DFT results

## Zn-substituted InSb (F-43m, 3.12% Zn occupancy on the In site, 4.5×10²⁰ cm⁻³), neutral dopants in a periodic supercell, undoped r2SCAN+rVV10 lattice parameters
DFT-r2SCAN results
remark: the same calculation in HSE06 missed its lab check
SOC-induced change in optical effective mass (undoped host, rigid bands, same hole concentration): 25 %